Simulation summary

We ran TASK on the (001) face of cubic RuAl12 (space group Im-3, cubic) (slab thickness = 11.2 Å) and found that its D(E) averaged from about 0.2 eV below to about 0.2 eV above EF is 0.290 states/eV per atom.
We ran HSE on the (100) face of monoclinic Au3Cu7 (space group C2/m, monoclinic) (slab thickness = 6.6 Å) (remark: doubtful: it includes the strain energy of another functional's geometry) and found that its surface energy γ is 1.28 J m-2.
We ran HSE on a neutral Pt vacancy (site 1 of 4) in Ca2ScPt7P3 (space group I-4m2) (26-atom cell, from the pure elements) (remark: doubtful: it includes the strain energy of another functional's geometry) and found that its formation energy is 2.60 eV.
We ran MS-B86bl on a Ta-for-Nb substitution in a sheet of NbTe3 (site fraction 1/8) and found that its workfunction is 4.74 eV.
When an Al-for-In substitution (site 3 of 8) in trigonal ordered InP0.375As0.625 (space group P3m1, trigonal) (site fraction 1/24) is calculated with DFT-LDA, the calculated ε(lowest unoccupied) − ε(highest occupied) is 0.000 eV.
When the (100) surface of SrPdAuAs2 (space group P4/nmm) (4.5 Å film) is calculated with r²SCAN+rVV10, the surface energy γ is 0.86 J m-2.
We ran r²SCAN on a neutral Hf-on-Zn antisite defect in tetragonal Hf4Ir3Zn (space group I4/mmm, tetragonal) (supercell of 32 atoms) and found that its mean radial shift ⟨Δr⟩ of the defect's first neighbours (negative if inward) is 0.045 Å and its maximum displacement of a host atom from its unrelaxed position is 0.216 Å.
We ran DFT-LDA on the (110) face of cubic UNi2In (space group Fm-3m, cubic) (slab thickness = 6.8 Å) and found that its net spin moment is 0.39 μB per atom.
When a S-for-N substitution in rhombohedral Ga2NAs (space group R3m, rhombohedral) (site fraction 1/7) is calculated with GGA-PBEsol, the D(E) averaged from about 0.4 eV below to about 0.4 eV above EF is 0.139 states/eV per atom.
We ran DFT-LDA on an In-for-Sr substitution in cubic double perovskite strontium aluminum tantalate (x_In = 25%) (remark: doubtful) and found that its M_tot per cell is 0.261 μ_B and its largest local spin magnetic moment μ_spin is 0.122 μ_B.
When a Ga-for-Si substitution in cubic IrNiSi (space group F-43m, cubic) (site fraction 1/8) is calculated with r²SCAN+SOC, the D(E) averaged from about 0.4 eV below to about 0.4 eV above EF is 0.458 states/eV per atom.
When the (11-20) surface of Ti4SiC2As (space group P-6m2) (7.7 Å film) is calculated with r²SCAN, the D(E) averaged from about 0.2 eV below to about 0.2 eV above EF is 0.426 states/eV per atom.
We ran PET-OMAD-S (machine-learned potential) on tetragonal ordered Mg1.5Cd1.5La4Ge (space group I4/mmm, tetragonal) and found that its average volume per atom is 28.1 A^3/atom.
When the (110) face of orthorhombic YZn2Ge2 (space group Cmcm, orthorhombic) (slab thickness = 7.8 Å) is calculated with r²SCAN, the surface energy γ is 1.14 J m-2.
When a neutral Bi-on-Ga antisite defect in tetragonal In6GaBi (space group P4/mmm, tetragonal) (supercell of 32 atoms) is calculated with r²SCAN, the mean radial shift ⟨Δr⟩ of the defect's first neighbours (negative if inward) is 0.097 Å and the maximum displacement of a host atom from its unrelaxed position is 0.197 Å.
When BaAu3Ge (space group I4mm) is calculated with HSE, the D(E) averaged from about 0.2 eV below to about 0.2 eV above EF is 0.367 states/eV per atom.